Simulation summary

Within HSE06 hybrid DFT, the (110) surface of SnPtGe (F-43m) (11.0 Å film) is found to have a computed electronic band gap of 0.00 eV.
Within r2SCAN meta-GGA, TiRu2Ge (Fm-3m) (remark: doubtful: the gap is so narrow that the bands may be crossed or inverted) is found to have a computed electronic band gap of 0.09 eV.
Within DFT (PBEsol), YSc3CNS2 (C2/m) is found to have a computed electronic band gap of 0.00 eV.
TaPt2Se3Te3 (Cm, #8) was studied in HSE06 hybrid DFT, where its computed electronic band gap equals 0.00 eV.
Within HISS, the MgPt3Ga3 (10-11) surface (R-3, #148) (11.0 Å slab) is found to have a computed electronic band gap of 0.00 eV.
Within SG4, CsLaTe2 (R3m, #160) is found to have a computed electronic band gap of 1.68 eV.
Within HSE06 hybrid DFT, Ru4Ir4Ni (I4/mmm) is found to have a computed electronic band gap of 0.00 eV.
KNa2GaH6 (Fm-3m) was studied in HSE12s, where its computed electronic band gap equals 2.25 eV.
Within vdW-DF-cx, magnesium cyanamide (P63/mmc, #194) is found to have a computed electronic band gap of 3.78 eV.
the Ga5AlN3As3 (10-10) surface (P31m, #157) (10.7 Å slab) was studied in HISS, where its computed electronic band gap equals 0.95 eV.
PtCu3 (I4/mmm, #139) was studied in DFT-LDA, where its computed electronic band gap equals 0.00 eV. Measurements on PtCu3 (disordered fcc (A1), Fm-3m) find a band gap of 0 eV (metallic, no gap).
the pyroxene CaZnGe2O6 (001) surface (7.9 Å slab) was studied in HSE06 hybrid DFT, where its computed electronic band gap equals 4.48 eV.
Al2BAs3 (I-4m2, #119) was studied in N12-SX, where its computed electronic band gap equals 1.57 eV.
The (010) surface of Cd3Se2Te (Cc) (11.4 Å film) was studied in DFT (PBEsol), where its computed electronic band gap equals 1.13 eV.
Within N12-SX, the arsenopyrite-type FeAsTe (010) surface (9.1 Å slab) is found to have a computed electronic band gap of 0.77 eV.
Within DFT (PBEsol), Ta4Nb5 (P-3m1, #164) is found to have a computed electronic band gap of 0.00 eV.